Simulation summary

formula, symmetry, system, theory, "Seebeck coefficient (1e+18 cm⁻³ doping, 900 K) [uV/K]", "Seebeck coefficient (1e+19 cm⁻³ doping, 900 K) [uV/K]", "Seebeck coefficient (1e+20 cm⁻³ doping, 900 K) [uV/K]"
Ga4InAgTe8, C2, electrons in the conduction band, HSE06+SOC, -452, -300, -136